DFT results

* SbSCl9 (space group R-3m): r²SCAN+rVV10 ⟨q_Bader⟩(Sb) 2.35 e, ⟨q_Bader⟩(S) 1.00 e, ⟨q_Bader⟩(Cl) -0.37 e
* Cs6CdCl8 (space group Fm-3m, #225): r²SCAN+rVV10 ⟨q_Bader⟩(Cs) 0.86 e, ⟨q_Bader⟩(Cd) 1.23 e, ⟨q_Bader⟩(Cl) -0.80 e
* HfTi4Nb (space group P2_1/m, #11): r2SCAN ⟨q_Bader⟩(Hf) -0.37 e, ⟨q_Bader⟩(Ti) 0.33 e, ⟨q_Bader⟩(Nb) -0.95 e
* W2Be17 (space group R-3m): r2SCAN ⟨q_Bader⟩(W) -1.25 e
* BaBi2F8 (space group C2/m, #12): r2SCAN ⟨q_Bader⟩(Ba) 1.76 e, ⟨q_Bader⟩(Bi) 2.28 e, ⟨q_Bader⟩(F) -0.79 e
* Ba2Pt4Ga3Ge (space group P-4m2, #115): r2SCAN ⟨q_Bader⟩(Ba) 1.31 e, ⟨q_Bader⟩(Pt) -1.09 e, ⟨q_Bader⟩(Ga) 0.50 e, ⟨q_Bader⟩(Ge) 0.25 e
* dititanium trioxide (space group C2/m, #12): r²SCAN+U ⟨q_Bader⟩(Ti) 2.03 e, ⟨q_Bader⟩(O) -1.36 e
* Cs2Rb3NaCl6 (space group C2/m): r²SCAN+rVV10 ⟨q_Bader⟩(Cs) 0.84 e, ⟨q_Bader⟩(Rb) 0.85 e, ⟨q_Bader⟩(Na) 0.90 e, ⟨q_Bader⟩(Cl) -0.86 e
* Sc2RuSn (space group P4/mmm, #123): r2SCAN ⟨q_Bader⟩(Sc) 1.45 e, ⟨q_Bader⟩(Ru) -1.88 e, ⟨q_Bader⟩(Sn) -1.02 e
* Sr2Te2S5 (space group P-1, #2): r²SCAN+rVV10 ⟨q_Bader⟩(Sr) 1.57 e, ⟨q_Bader⟩(Te) 0.75 e, ⟨q_Bader⟩(S) -0.93 e
* TaTe2Br6 (space group P-1, #2): r²SCAN+rVV10 ⟨q_Bader⟩(Ta) 2.30 e, ⟨q_Bader⟩(Te) 0.34 e, ⟨q_Bader⟩(Br) -0.50 e
* Zr6BAs2 (space group P-62m, #189): r2SCAN ⟨q_Bader⟩(Zr) 0.95 e, ⟨q_Bader⟩(B) -1.98 e, ⟨q_Bader⟩(As) -1.88 e
* PdPb2 (space group I4/mcm, #140): r2SCAN ⟨q_Bader⟩(Pd) -0.45 e, ⟨q_Bader⟩(Pb) 0.23 e
* NiRhAu2 (space group P4mm): r2SCAN ⟨q_Bader⟩(Ni) 0.32 e, ⟨q_Bader⟩(Rh) -0.04 e, ⟨q_Bader⟩(Au) -0.14 e
* Cu2ZnHfS4 (space group I-42m, #121): r2SCAN ⟨q_Bader⟩(Cu) 0.55 e, ⟨q_Bader⟩(Zn) 0.96 e, ⟨q_Bader⟩(Hf) 2.12 e, ⟨q_Bader⟩(S) -1.04 e
* HfCu4Si2 (space group P4_2/mnm, #136): r2SCAN ⟨q_Bader⟩(Hf) 1.66 e, ⟨q_Bader⟩(Cu) -0.19 e, ⟨q_Bader⟩(Si) -0.45 e
* BiMn3O8 (space group P4332): r²SCAN+U ⟨q_Bader⟩(Bi) 2.18 e, ⟨q_Bader⟩(Mn) 1.98 e, ⟨q_Bader⟩(O) -1.02 e
* Ca2AgSn2 (space group P4/mbm, #127): r2SCAN ⟨q_Bader⟩(Ca) 1.36 e, ⟨q_Bader⟩(Ag) -0.54 e, ⟨q_Bader⟩(Sn) -1.09 e
* Sr2BiVO6 (space group Cmc2_1, #36): r2SCAN ⟨q_Bader⟩(Sr) 1.65 e, ⟨q_Bader⟩(Bi) 1.87 e, ⟨q_Bader⟩(V) 2.22 e, ⟨q_Bader⟩(O) -1.23 e
* ScGeSbO6 (space group P4_2nm, #102): r2SCAN ⟨q_Bader⟩(Sc) 2.15 e, ⟨q_Bader⟩(Ge) 2.58 e, ⟨q_Bader⟩(Sb) 3.09 e, ⟨q_Bader⟩(O) -1.30 e
* LaYAu (space group P4/nmm, #129): r2SCAN ⟨q_Bader⟩(La) 1.12 e, ⟨q_Bader⟩(Y) 1.50 e, ⟨q_Bader⟩(Au) -2.63 e
* PaMnFeP2 (space group I-4m2): r2SCAN ⟨q_Bader⟩(Pa) 1.71 e, ⟨q_Bader⟩(Mn) 0.22 e, ⟨q_Bader⟩(Fe) -0.02 e, ⟨q_Bader⟩(P) -0.95 e
* ZrAu4 (space group I4/m, #87): r2SCAN ⟨q_Bader⟩(Zr) 1.86 e, ⟨q_Bader⟩(Au) -0.47 e
* VCoNi2 (space group Amm2, #38): r2SCAN ⟨q_Bader⟩(V) 1.14 e, ⟨q_Bader⟩(Co) -0.29 e, ⟨q_Bader⟩(Ni) -0.43 e